Simulation summary

Compound & Space group & System & Functional & Remark & Highest zone-center phonon [cm-1] \\
\hline
trigonal Al1 As3 B1 Ga1 & P3m1 & at 5 GPa & r²SCAN & without LO-TO splitting & 660 \\
rhombohedral Bi1 F6 Ga1 & R-3 & -0.5% biaxial strain in the (11-20) plane & HSE & without LO-TO splitting & 603 \\
rhombohedral Bi1 Br1 Ca2 & R-3m & -1% uniaxial strain along [0001] & GGA-PBEsol & without LO-TO splitting & 195 \\
hexagonal Cu1 Lu1 O2 & P63/mmc & -1.5% biaxial strain in the (10-10) plane & r2SCAN+D3(BJ)-ATM & without LO-TO splitting & 779 \\